Calculated properties

Rb2K2BeAs2 (R-3m), (11-20) surface, 5.7 Å film; PBEsol; E<sub>surf</sub>: 0.23 J m⁻²
(010) AgBr<sub>4</sub>H<sub>2</sub>Rb surface (I222), film 4.0 angstroms in thickness; PBEsol; E<sub>surf</sub>: 0.07 J m⁻²
(010) CHf<sub>4</sub>N surface (Cmmm), film 15.1 angstroms in thickness; HSE06 (remark: doubtful: it includes the strain energy of another functional's geometry); E<sub>surf</sub>: 2.30 J m⁻²
BaScTe3 (C2/m), (110) surface, 11.0 Å film; PET-OMAD-S+D3(BJ) (machine-learned potential); E<sub>surf</sub>: 0.47 J m⁻²
(11-20) Co<sub>2</sub>Ni<sub>3</sub>Pd<sub>2</sub> surface (R3m), film 6.4 angstroms in thickness; MACE-MPA-0 (machine-learned potential); E<sub>surf</sub>: 1.90 J m⁻²
(11-20) FeLa<sub>2</sub>O<sub>6</sub>Pd surface (R-3), film 8.5 angstroms in thickness; r2SCAN (remark: not the ground state); E<sub>surf</sub>: 0.84 J m⁻²
(001) BrO<sub>4</sub>Tl surface (Pnma), film 3.8 angstroms in thickness; PET-MAD-S 1.6 (machine-learned potential); E<sub>surf</sub>: 0.16 J m⁻²
(11-20) AlCu<sub>2</sub>FeO<sub>4</sub> surface (P-3m1), film 4.2 angstroms in thickness; rigid-ion Morse (force field); E<sub>surf</sub>: 1.76 J m⁻²
(100) B<sub>2</sub>C<sub>2</sub>Sr surface (P4/mbm), film 8.1 angstroms in thickness; PBEsol; E<sub>surf</sub>: 2.10 J m⁻²
Ti2V2C3 (C2/m), (001) surface, 4.9 Å film; HSE06 (remark: doubtful: it includes the strain energy of another functional's geometry); E<sub>surf</sub>: 2.69 J m⁻²
(100) As<sub>2</sub>O<sub>8</sub>SiSr surface (C2/m), film 3.9 angstroms in thickness; r2SCAN+D4; E<sub>surf</sub>: 1.97 J m⁻²
(110) MnPd<sub>4</sub> surface (I4/m), film 8.6 angstroms in thickness; PBEsol (remark: not the ground state); E<sub>surf</sub>: 2.07 J m⁻²
Pd3CuIn2 (P4/mmm), (110) surface, 9.2 Å film; rev-vdW-DF2 (remark: doubtful: it includes the strain energy of another functional's geometry); E<sub>surf</sub>: 1.04 J m⁻²
(11-20) CuIn<sub>2</sub>NiPd surface (P3m1), film 4.3 angstroms in thickness; r2SCAN; E<sub>surf</sub>: 1.06 J m⁻²
(010) C<sub>3</sub>La<sub>2</sub>Mo<sub>2</sub> surface (C2/m), film 5.1 angstroms in thickness; PBEsol; E<sub>surf</sub>: 1.75 J m⁻²
(001) YZn<sub>6</sub>Zr<sub>5</sub> surface (Immm), film 7.1 angstroms in thickness; HISS (remark: doubtful: it includes the strain energy of another functional's geometry); E<sub>surf</sub>: 1.92 J m⁻²
Mg3Pd (P63/mmc), (11-20) surface, 9.2 Å film; r2SCAN+SOC (remark: doubtful: it includes the strain energy of another functional's geometry); E<sub>surf</sub>: 0.94 J m⁻²
(010) NiSi<sub>2</sub>Zr<sub>2</sub> surface (C2/m), film 5.8 angstroms in thickness; PBEsol; E<sub>surf</sub>: 2.54 J m⁻²
(101) Ru<sub>3</sub>Si<sub>2</sub>Ta surface (P4/mmm), film 11.1 angstroms in thickness; PBEsol; E<sub>surf</sub>: 2.89 J m⁻²
NiAs-type ScTe (P63/mmc), (11-20) surface, 10.1 Å film; HSE06 (remark: doubtful: it includes the strain energy of another functional's geometry); E<sub>surf</sub>: 0.73 J m⁻²
(010) Al<sub>2</sub>CFe<sub>2</sub>La<sub>2</sub> surface (C2/m), film 8.4 angstroms in thickness; BEEF-vdW (remark: doubtful: it includes the strain energy of another functional's geometry); E<sub>surf</sub>: 1.60 J m⁻²
ZrRhCuIn (F-43m), (110) surface, 4.5 Å film; WC (remark: doubtful: it includes the strain energy of another functional's geometry); E<sub>surf</sub>: 1.75 J m⁻²
(10-10) GaNiPtSc surface (P6<sub>3</sub>mc), film 7.2 angstroms in thickness; HSE06 (remark: doubtful: it includes the strain energy of another functional's geometry); E<sub>surf</sub>: 1.97 J m⁻²
(110) Al<sub>5</sub>In surface (P4/mmm), film 8.3 angstroms in thickness; SevenNet-0 (machine-learned potential); E<sub>surf</sub>: 0.49 J m⁻²
(110) Au<sub>3</sub>GaMg<sub>4</sub> surface (P4/mmm), film 11.6 angstroms in thickness; OFR2 (remark: doubtful: it includes the strain energy of another functional's geometry); E<sub>surf</sub>: 0.86 J m⁻²
(010) Al<sub>6</sub>Co<sub>5</sub>Cu surface (Cmmm), film 18.2 angstroms in thickness; vdW-DF2 (remark: doubtful: it includes the strain energy of another functional's geometry); E<sub>surf</sub>: 1.33 J m⁻²
(11-20) Al<sub>2</sub>C<sub>2</sub>MoNb<sub>3</sub> surface (P3m1), film 4.6 angstroms in thickness; PET-OMat-S (machine-learned potential); E<sub>surf</sub>: 2.45 J m⁻²
(100) Co<sub>2</sub>Y<sub>2</sub>Zn surface (Immm), film 8.1 angstroms in thickness; N12 (remark: doubtful: it includes the strain energy of another functional's geometry); E<sub>surf</sub>: 1.53 J m⁻²
(11-20) Cu<sub>7</sub>Pd<sub>2</sub> surface (P-31m), film 9.0 angstroms in thickness; HSE06 (remark: doubtful: it includes the strain energy of another functional's geometry); E<sub>surf</sub>: 1.44 J m⁻²
(010) Bi<sub>3</sub>SbTe<sub>6</sub> surface (P2<sub>1</sub>/m), film 8.6 angstroms in thickness; MACE-MPA-0 (machine-learned potential); E<sub>surf</sub>: 0.23 J m⁻²
Ba2CuZn (R3m), (11-20) surface, 4.5 Å film; r2SCAN+SOC (remark: doubtful: it includes the strain energy of another functional's geometry); E<sub>surf</sub>: 0.49 J m⁻²
Mg3La3Ir2Au (P-62m), (10-10) surface, 19.6 Å film; HSE06 (remark: doubtful: it includes the strain energy of another functional's geometry); E<sub>surf</sub>: 0.89 J m⁻²